{"formula": "Sr2NiPt2", "sg": "Immm, #71", "xc": "r2SCAN", "number of 3d electrons per nickel atom in filled states": 9.0, "occupied Ni 3d band center relative to the Fermi level [eV]": -1.21, "number of 5d electrons per platinum atom in filled states": 9.3, "occupied Pt 5d band center relative to the Fermi level [eV]": -3.14}
{"formula": "Nb2Mn3Ir", "sg": "C2/m", "xc": "r2SCAN", "formation energy [eV/atom]": -0.27}
{"formula": "Co3Pd", "sg": "I4/mmm, #139", "xc": "r2SCAN", "net magnetic moment μ [μB/atom]": 1.54}
{"formula": "Y3GeTe2", "sg": "C2/c, #15", "xc": "r2SCAN+rVV10", "density of states at the Fermi level with spin-orbit coupling [per eV per atom]": 0.31}
{"formula": "SrZr4(PO4)6", "sg": "R-3", "xc": "r2SCAN", "principal component of the electric field gradient at the strontium site [×10²¹ V/m²]": -11.8, "quadrupole asymmetry parameter for strontium": 0.00, "abs(C_Q) for Sr [MHz]": 86.9, "highest pure quadrupole resonance frequency of strontium [MHz]": 14.5, "principal component of the electric field gradient at the phosphorus site [×10²¹ V/m²]": 0.81, "quadrupole asymmetry parameter for phosphorus": 0.78}
{"formula": "Ba3Mn2MoO9", "sg": "P-3m1, #164", "xc": "HSE06", "highest Mn on-site moment magnitude within atom-centered spheres [Bohr magnetons]": 3.56}
{"formula": "ReOF3", "sg": "P4_2/mnm, #136", "xc": "r2SCAN+rVV10", "interband contribution to ε_2 at 3 eV": 0.45, "interband contribution to ε_2 at 5 eV": 1.9}
{"formula": "La2CoIr4P3", "sg": "P-4m2, #115", "xc": "r2SCAN", "density of states at the Fermi level with spin-orbit coupling [per eV per atom]": 0.44, "cohesive energy with SOC [eV/atom]": 5.75}
{"formula": "Rh2SnSb", "sg": "P2_1/m, #11", "xc": "r2SCAN", "formation energy [eV/atom]": -0.55}
{"formula": "Ag3PO4", "sg": "R3c, #161", "xc": "r2SCAN", "modulus of elasticity in shear [GPa]": 12.3, "modulus of elasticity in tension [GPa]": 35.3, "Poisson's coefficient ν": 0.43, "calculated density [g cm⁻³]": 6.36, "bulk modulus (K) [GPa]": 80.8, "elastic anisotropy index Aᵁ": 0.90, "experiment": "Ag3PO4 (cubic, P-43n): density = 6.37 g/cm³ (298 K)"}
{"formula": "ordered NaBr0.5Cl0.5O3", "sg": "P2_1, #4", "xc": "r2SCAN", "shortest Cl–O distance [angstrom]": 1.49, "shortest Br–O distance [angstrom]": 1.66, "shortest Na–O distance [angstrom]": 2.35}
{"formula": "Zr2Ru12P7", "sg": "P-6, #174", "xc": "r2SCAN", "reflectance (λ = 450 nm) [%]": 53, "reflectance (λ = 550 nm) [%]": 54, "reflectance (λ = 633 nm) [%]": 55, "reflectance (λ = 650 nm) [%]": 56}